First-principles data

Mn₃Pt (I4/mmm)
functional: DFT-r2SCAN
wavelength (dip in reflectance): 390 nm
reflectance (dip in reflectance): 46 %

Sc3ZnGa3Ge2 (P-62m)
functional: DFT-r2SCAN
wavelength (dip in reflectance): 560 nm
reflectance (dip in reflectance): 53 %

AuAsSe (P1)
functional: DFT-r2SCAN
wavelength (dip in reflectance): 400 nm
reflectance (dip in reflectance): 38 %

La₅Pd₅Pt₂ (C2/m)
functional: DFT-r2SCAN
wavelength (dip in reflectance): 500 nm
reflectance (dip in reflectance): 42 %

NbCuZnAl (Pmmm)
functional: DFT-r2SCAN
wavelength (dip in reflectance): 660 nm
reflectance (dip in reflectance): 39 %

Sr₂ScAg₃Sn₄ (P4̄m2)
functional: DFT-r2SCAN
wavelength (dip in reflectance): 460 nm
reflectance (dip in reflectance): 41 %

Hf₅Sn₃O (P6₃/mcm)
functional: DFT-r2SCAN
wavelength (dip in reflectance): 740 nm
reflectance (dip in reflectance): 44 %

Sc₃MoC₃ (Cmcm)
functional: DFT-r2SCAN
wavelength (dip in reflectance): 410 nm
reflectance (dip in reflectance): 36 %